Calculations on Pt5SnP (platinum tin phosphide) in P4/mmm (crystal structure from r2SCAN) with DFT-HSE06 (remark: the lattice has imaginary phonons at 295 K in one or more functionals) yield a mean Fermi velocity of 7.23 ×10⁵ m/s.
Calculations on Y2RhSi3 (yttrium rhodium silicide) in P63/mmc (crystal structure from r2SCAN) with r2SCAN with spin–orbit coupling yield a mean Fermi velocity of 5.02 ×10⁵ m/s.